Simulation summary

When rhombohedral MnPtNi2 (R-3m) is calculated with DFT-PBEsol (remark: not the ground state), the density of states N(E) averaged over approximately EF ± 0.2 eV is 1.493 states/eV per atom, the avg. Fermi velocity vF is 2.410 10⁵ m/s, the degree of spin polarisation around EF is -1.76 % and the largest atomic spin magnetic moment is 2.800 μB.

When hexagonal TaN (P-62m) ([0001] axis strained uniaxially by -0.8%) is calculated with DFT-PBEsol, the mean lateral strain ε_lat is 0.178 %.